First-principles data

Cr(CO)6 on an otherwise clean Cu(111) surface, coverage 1.14 per nm², reacted: split into CrC5O5 (on Cu) and CO (on Cu), 1 Cr-C bond opened by rev-vdW-DF2 (remark: the same calculation in r2SCAN+rVV10 missed its lab check; other products may be lower) → reactive adsorption energy from the gas (negative if exothermic) -0.93 eV
SiCl4 adsorbed on the clean anatase TiO2(001) surface, coverage 0.78 per nm², reacted: split into SiCl3 (on O and Ti) and Cl (on Ti), 1 Si-Cl bond opened by HSE06-D3//r2SCAN+rVV10 (remark: not checked against measurements; the real surface's reconstruction is left out; other products may be lower) → reactive adsorption energy from the gas (negative if exothermic) -3.06 eV
XeF2 on the clean Ti-terminated TiN(111) surface, coverage 1.08 per nm², reacted: split into Xe (on Ti) and 2 × F (on Ti), 2 Xe-F bonds opened by r2SCAN+rVV10 (remark: this method missed its lab check; the slab's magnetism is unchecked; the slab's magnetism is probably much exaggerated) → reactive adsorption energy from the gas (negative if exothermic) -10.04 eV
HBr adsorbed on bare wurtzite-phase ZnO(10-10), coverage 0.75 per nm², reacted: split into Br (on Zn) and H (on O), 1 Br-H bond opened by HSE06-D3//r2SCAN+rVV10 (remark: not checked against measurements; other products may be lower) → reactive adsorption energy from the gas (negative if exothermic) -2.52 eV
SiH4 on clean β-Ga2O3(010), coverage 0.73 per nm², reacted: split into SiH3 (on O) and H (on Ga), 1 Si-H bond opened by ωB97M-V//r2SCAN+rVV10 (remark: not checked against measurements; the surface is metastable, as it has a lower form; other products may be lower) → reactive adsorption energy from the gas (negative if exothermic) -2.48 eV
PCl3 adsorbed on hydroxylated monoclinic ZrO2(-111), with 4.5 bridging OH per nm², coverage 0.75 per nm², reacted: split into PCl (on O) and 2 × Cl (on Zr), 2 P-Cl bonds opened by RPBE-D3//r2SCAN+rVV10 (remark: not checked against measurements; other products may be lower) → reactive adsorption energy from the gas (negative if exothermic) -1.47 eV
SiMe3Cl adsorbed on amorphous InGaZnO4 with 6.9 OH per nm², coverage 0.86 per nm², reacted: split into SiC3H9 (on O) and Cl (on In), 1 Si-Cl bond opened by HSE06-D3//r2SCAN+rVV10 (remark: not checked against measurements; one small patch, and a learned potential made the glass; the surface is metastable, as it has a lower form; other products may be lower) → reactive adsorption energy from the gas (negative if exothermic) -1.92 eV
ClF3 on clean Si0.5Ge0.5(100), p(2×2) reconstruction with asymmetric (buckled) dimers, coverage 0.82 per nm², reacted: split into Cl (on Ge) and 3 × F (on Si), 3 Cl-F bonds opened by r2SCAN+rVV10 (remark: this method missed its lab check; one random arrangement of the alloy) → reactive adsorption energy from the gas (negative if exothermic) -13.90 eV
HCl on GaN(0001) with the top Ga atoms 75% NH2- and 25% NH3-covered, coverage 0.95 per nm², reacted: split into Cl (unbound) and H (on N), 1 Cl-H bond opened by r2SCAN+rVV10 (remark: not checked against measurements; the slab has an unscreened polarization field; other products may be lower) → reactive adsorption energy from the gas (negative if exothermic) -1.18 eV
SiF2 adsorbed on Si(100)-(2×1), with one OH and one H on each dimer, and every OH on the same side of the row, coverage 0.85 per nm², reacted: SiOHF2 (with OH from the surface, on Si) by r2SCAN+rVV10 (remark: not checked against measurements; other products may be lower) → reactive adsorption energy from the gas (negative if exothermic) -2.67 eV
SF6 adsorbed on bare InP(110), coverage 0.68 per nm², reacted: split into SF3 (unbound), 2 × F (on In) and F (on P), 3 S-F bonds opened by r2SCAN+rVV10 (remark: this method missed its lab check; other products may be lower) → reactive adsorption energy from the gas (negative if exothermic) -2.53 eV
SiH2(NEt2)2 adsorbed on bare W(110), coverage 0.67 per nm², reacted: split into SiC8H21N2 (on W) and H (on W), 1 C-H bond opened by vdW-DF2 (remark: the same calculation in r2SCAN+rVV10 missed its lab check; other products may be lower) → reactive adsorption energy from the gas (negative if exothermic) -1.93 eV
N2O adsorbed on Ru(0001)-(2×2)-O with 0.25 ML O in hcp hollows, coverage 0.99 per nm², reacted: split into N2 (on Ru) and O (on Ru), 1 N-O bond opened by rev-vdW-DF2 (remark: not checked against measurements; other products may be lower) → reactive adsorption energy from the gas (negative if exothermic) -3.60 eV
HBr on the clean rutile SnO2(110) surface, coverage 0.78 per nm², reacted: split into Br (on Sn) and H (on O), 1 Br-H bond opened by HSE06-D3//r2SCAN+rVV10 (remark: not checked against measurements; depends on the slab's thickness) → reactive adsorption energy from the gas (negative if exothermic) -2.70 eV
SiH2/fluorinated α-Al2O3(0001) (15.3 bridging F nm⁻²), coverage 0.73 per nm², reacted: SiH2F (with F from the surface, on Al) by RPBE-D3//r2SCAN+rVV10 (remark: not checked against measurements; other products may be lower) → reactive adsorption energy from the gas (negative if exothermic) -0.60 eV
InCl3 on an otherwise clean Co(0001) surface, coverage 1.19 per nm², reacted: split into In (on Co) and 3 × Cl (on Co), 3 In-Cl bonds opened by rev-vdW-DF2 (remark: the same calculation in r2SCAN+rVV10 missed its lab check; counts from the monomer, though the vapour can be largely dimers; other products may be lower) → reactive adsorption energy from the gas (negative if exothermic) -4.11 eV